Computed values

W₆V₃Ta₂ [C2/m, no. 12] / r2SCAN / nearest neighbours (V–W): 2.65 Å / nearest neighbours (W–W): 2.66 Å / nearest neighbours (Ta–V): 2.73 Å
Ga₃ZnSb₄ [I4̄2m, no. 121] / r²SCAN+rVV10 / nearest neighbours (Zn–Sb): 2.61 Å / nearest neighbours (Ga–Sb): 2.64 Å